LAK on r²SCAN geometries predicts that an In atom (neighbours O at 2.13, 2.13, 2.16, 2.16, 2.29 and 2.43 Å; nearest metal Ga at 3.02 Å; 3.85 Å from the defect) at an O vacancy (charge +1; the missing O was bonded to 2 In and 1 Ga; nearest metals In at 2.0 Å, Ga at 2.0 Å, In at 2.0 Å, In at 3.5 Å and In at 3.9 Å) in amorphous In-Ga oxide (In:Ga = 2:1) (remark: not checked against measurements; a learned potential made the glass; the structure isn't a minimum in HSE06; it may ionize in a larger cell; the isotropic part lacks core polarization; this form is never the stable one in HSE06) has an isotropic ¹¹⁵In hyperfine coupling of 97.0 MHz, a principal ¹¹⁵In hyperfine value (smallest in size) of 96.0 MHz, a principal ¹¹⁵In hyperfine value (middle in size) of 97.0 MHz and a principal ¹¹⁵In hyperfine value (largest in size) of 99.0 MHz.
HSE06 on r²SCAN geometries predicts that an In atom (neighbours O at 2.10, 2.15, 2.27, 2.29 and 2.38 Å; H at 2.02 Å; nearest metal In at 3.31 Å; 2.02 Å from the defect) at an O vacancy holding one H (charge 0; as H on metal; the missing O was bonded to 2 In and 2 Zn; nearest metals In at 1.6 Å, In at 2.1 Å, Zn at 2.3 Å, Zn at 3.1 Å and Zn at 3.5 Å) in amorphous In-Ga-Zn-O (In:Ga:Zn = 5:1:6) (remark: not checked against measurements; a learned potential made the glass; it may ionize in a larger cell; this method's Ga and In couplings were 30 to 70% too small in two measured radicals; the isotropic part lacks core polarization; this form is never the stable one in HSE06) has an isotropic ¹¹⁵In hyperfine coupling of 50.1 MHz, a principal ¹¹⁵In hyperfine value (smallest in size) of 44.1 MHz, a principal ¹¹⁵In hyperfine value (middle in size) of 44.5 MHz and a principal ¹¹⁵In hyperfine value (largest in size) of 61.7 MHz.
HSE06 on r²SCAN geometries gives an In atom (neighbours O at 2.05, 2.11, 2.11, 2.12 and 2.13 Å; nearest metal Zn at 2.94 Å; 5.02 Å from the defect) at an O vacancy with one H 3.4 Å away (charge 0; as H on metal; the missing O was bonded to 2 Ga and 1 Zn; the metals nearest to the vacant site are Ga at 1.3 Å, Ga at 2.0 Å, Zn at 2.6 Å, Zn at 3.1 Å and Zn at 3.4 Å) in amorphous In-Ga-Zn-O (In:Ga:Zn = 1:1:2) (remark: not checked against measurements; a learned potential made the glass; this method's Ga and In couplings were 30 to 70% too small in two measured radicals; the isotropic part lacks core polarization; this form is never the stable one in HSE06) an isotropic ¹¹⁵In hyperfine coupling of 88.0 MHz, a principal ¹¹⁵In hyperfine value (smallest in size) of 84.0 MHz, a principal ¹¹⁵In hyperfine value (middle in size) of 85.0 MHz and a principal ¹¹⁵In hyperfine value (largest in size) of 95.0 MHz.
r2SCAN predicts that an In atom (neighbours O at 2.09, 2.15, 2.18, 2.20, 2.25 and 2.26 Å; nearest metal Ga at 2.79 Å; 4.91 Å from the defect) at an O vacancy with one H 2.4 Å away (charge 0; as H on metal; the missing O was bonded to 2 In and 1 Zn; the metals nearest to the vacant site are In at 1.9 Å, In at 2.3 Å, Zn at 2.4 Å, In at 3.2 Å and Zn at 3.3 Å) in underdense amorphous InGaZnO₄ of density 5.53 g/cm³ (remark: not checked against measurements; a learned potential made the glass; this method's Ga and In couplings were 30 to 70% too small in two measured radicals; the isotropic part lacks core polarization; this form is never the stable one in HSE06) has an isotropic ¹¹⁵In hyperfine coupling of 78.4 MHz, a principal ¹¹⁵In hyperfine value (smallest in size) of 77.2 MHz, a principal ¹¹⁵In hyperfine value (middle in size) of 78.0 MHz and a principal ¹¹⁵In hyperfine value (largest in size) of 80.0 MHz.
HSE06 on r²SCAN geometries predicts that the metal with the most spin at an O vacancy holding one H (charge 0; with one electron trapped on metals) in indium gallium oxide (amorphous, 1 In per 2 Ga) (remark: not checked against measurements; a learned potential made the glass; this method's Ga and In couplings were 30 to 70% too small in two measured radicals; the isotropic part lacks core polarization; such forms are almost never the stable ones; some sites may ionize in a larger cell) has an isotropic ¹¹⁵In hyperfine coupling (mean over 8 sites where that is In) of 5668 MHz, an isotropic ¹¹⁵In hyperfine coupling (lowest of 8 sites where that is In) of 2667 MHz, an isotropic ¹¹⁵In hyperfine coupling (highest of 8 sites where that is In) of 9128 MHz and a scatter (1σ) of the isotropic ¹¹⁵In hyperfine coupling (over 8 sites where that is In) of 2351 MHz.
r2SCAN predicts that the metal with the most spin at an O vacancy (charge +1) in amorphous In-Ga-Zn-O (In:Ga:Zn = 2:1:1) (remark: not checked against measurements; a learned potential made the glass; this method's Ga and In couplings were 30 to 70% too small in two measured radicals; the isotropic part lacks core polarization; such forms are almost never the stable ones; some sites may ionize in a larger cell) has an isotropic ¹¹⁵In hyperfine coupling (mean over 18 sites where that is In) of 2487 MHz, an isotropic ¹¹⁵In hyperfine coupling (lowest of 18 sites where that is In) of 1290 MHz, an isotropic ¹¹⁵In hyperfine coupling (highest of 18 sites where that is In) of 4032 MHz, a scatter (1σ) of the isotropic ¹¹⁵In hyperfine coupling (over 18 sites where that is In) of 973 MHz and an isotropic ¹¹⁵In hyperfine coupling (mean over the 11 sites where it's bonded to 4 O) of 2843 MHz.
r2SCAN predicts that an In atom (neighbours O at 2.10, 2.10, 2.12, 2.12 and 2.13 Å; nearest metal Ga at 3.23 Å; 4.43 Å from the defect) at an O vacancy holding one H (charge 0; as H on metal; the missing O was bonded to 3 Ga and 1 Zn; nearest metals Ga at 1.7 Å, Ga at 1.9 Å, Ga at 2.5 Å, Zn at 2.7 Å and Ga at 3.6 Å) in amorphous In-Ga-Zn-O (In:Ga:Zn = 1:4:1) (remark: not checked against measurements; a learned potential made the glass; it may ionize in a larger cell; this method's Ga and In couplings were 30 to 70% too small in two measured radicals; the isotropic part lacks core polarization; this form is never the stable one in HSE06) has an isotropic ¹¹⁵In hyperfine coupling of 78.7 MHz, a principal ¹¹⁵In hyperfine value (smallest in size) of 78.1 MHz, a principal ¹¹⁵In hyperfine value (middle in size) of 78.3 MHz and a principal ¹¹⁵In hyperfine value (largest in size) of 79.7 MHz.